Calculated properties

Q: What does HSE06@PBE give for LuLaO3(11-20) [P3m1, No. 156] (7.5 Å film)?
A: The calculated smallest direct gap is 4.712 eV.
Experimentally, bulk LuLaO3 (perovskite, Pnma) has an optical gap of 5.6 eV.

Task: estimate the r2SCAN+rVV10 result for a two-dimensional structure of ordered Sn0.5Ge0.5Se [Pmc2_1, No. 26] (2 layers).
Answer: calculated smallest direct gap 1.148 eV